According to r2SCAN+rVV10, the etch step (*Sb)2(*SbH)GaCl → the surface without it + GaCl(g) (GaCl leaving; once the site has reacted with 1 HCl) on adsorbate-free GaSb(110) (1.58 nm² cell) (remark: it's only for a move to another site; the saddle may be that of another motion) has a TS Bader partial charge on the reacting Ga atom of 0.58 e.